crystal & case & functional & remark & result \\
\hline
nitrogen vacancy near the Al$_2$O$_3$/Al$_{0.25}$Ga$_{0.75}$N(0001) interface & d = 4.0 Å into Al$_{0.25}$Ga$_{0.75}$N, interface 1: Ga-polar Al$_{0.25}$Ga$_{0.75}$N(0001)/Al$_2$O$_3$ & DFT-HSE06 & one site in one model; this method missed its lab check & E(+3/+1) − E$_V$, with E$_V$ of Al$_{0.25}$Ga$_{0.75}$N 0.61 eV; E(+1/0) − E$_V$, with E$_V$ of Al$_{0.25}$Ga$_{0.75}$N 3.32 eV; E(0/-1) − E$_V$, with E$_V$ of Al$_{0.25}$Ga$_{0.75}$N 3.56 eV \\
reaction ZrBr4* + Al* → ZrBr3* + AlBr* on Al-terminated D023-ZrAl3(110) & - & optB88-vdW//rev-vdW-DF2 & this method puts whole depositions too far uphill & ΔE$_r$ (each adsorbed species calculated separately) 0.70 eV \\
hafnon (hafnium silicate) & N$_\text{O}$-P$_\text{Si}$ associate, charge +1, spin 1/2, about Cs symmetry, nucleus: O with 1 P at 1.54 Å and 2 Hf at 2.21 to 2.36 Å, 2.66 Å from the atom with the most spin, mean of 2 alike & DFT-HSE06 & - & principal component of A(¹⁷O) with the smallest absolute value 2.34 MHz; intermediate-magnitude principal value of the ¹⁷O hyperfine tensor 2.58 MHz; ¹⁷O HFC principal value A$_{ii}$ (greatest in magnitude) -13.6 MHz; A$_{iso}$^core(¹⁷O) 4.05 MHz \\
PSG with a 1:8 P:Si atomic ratio (modeled as Si$_{32}$P$_4$O$_{74}$) & reaction P-O + HBr → P-Br + H-O of one molecule with one P-O bond, at one 1.58 Å bond picked for a low transition state and for a low product, with the attacked P bonded to 4 O, and the leaving O to 1 P and 1 Si at an angle of 143° to the bond, with the molecule beside it, before it reacts & r2SCAN+rVV10 & the glass is a bond-switching model & P–O distance for the scissile bond (attacked to departing atom) 1.56 Å; P(attacked)–Br(molecule) distance 3.67 Å; distance between the Br of the molecule and the transferred H 1.58 Å; d(O_leaving–H_transferred) 3.42 Å \\